Simulation summary

[r²SCAN] BaCuPo2O7 (Ama2): hull distance = 43 meV/atom, energy of cohesion = 4.05 eV atom⁻¹, calculated density = 7.33 g/cm3, ΔEf with SOC = -1.194 eV atom⁻¹
[r²SCAN] SnRh2Y (I4/mmm, tetragonal): abs. cross section per particle volume (small sphere in water, 400–700 nm) = 15 μm²/μm³, abs. cross section per particle volume (small sphere in water, 700–1350 nm) = 4.6 μm²/μm³
[r²SCAN] CoPuC2 (Amm2, orthorhombic): stiffness coefficient c11 = 216 GPa, stiffness coefficient c12 = 79.6 GPa, stiffness coefficient c13 = 87.8 GPa, stiffness coefficient c22 = 387 GPa, stiffness coefficient c23 = 174 GPa, stiffness coefficient c33 = 299 GPa
[r2SCAN+U] Cr4CdCuO8 (I-4m2, tetragonal): O 2p orbital occupancy per atom = 5.1, O 2p-band center vs. VBM (occupied states) = -3.66 eV
[r2SCAN+U+rVV10] SrMnCl4 (I41/amd): Mn 3d orbital occupancy per atom = 5.2, Mn 3d-band center vs. VBM (occupied states) = -2.28 eV, Cl 3p orbital occupancy per atom = 5.7, Cl 3p-band center vs. VBM (occupied states) = -1.79 eV
[r2SCAN+U] Pu3PaK4O12 (Im-3m, cubic): K 3p orbital occupancy per atom = 5.9, K 3p-band center vs. VBM (occupied states) = -12.19 eV, Pa 6d orbital occupancy per atom = 1.6, Pa 6d-band center vs. VBM (occupied states) = -3.25 eV, Pa 5f orbital occupancy per atom = 1.5, Pa 5f-band center vs. VBM (occupied states) = -2.13 eV
[r²SCAN] ZrNbFe4 (F-43m): ε2^inter(3 eV) = 18, ε2^inter(5 eV) = 9.7
[r2SCAN+rVV10] AlMgLa2Te5 (Cmc21, orthorhombic): Te 5p orbital occupancy per atom = 4.6, DOS-weighted average of E − EF over occupied Te 5p states = -4.00 eV
[r²SCAN] Ga4Ni2Co (I4/mmm, tetragonal): ε2^inter(3 eV) = 9.5, ε2^inter(5 eV) = 12
[r²SCAN] ordered SrSn0.5Si0.5 (Amm2, orthorhombic): ε2^inter(3 eV) = 14, ε2^inter(5 eV) = 5.4
[r2SCAN+U] TiNpSr2O6 (C2/m, monoclinic): magnitude of the Ti quadrupole coupling constant = 3.77 MHz, highest nuclear quadrupole resonance frequency of titanium = 0.807 MHz
[r²SCAN] NaEuPS4 (P21/m): calculated density = 3.27 g/cm3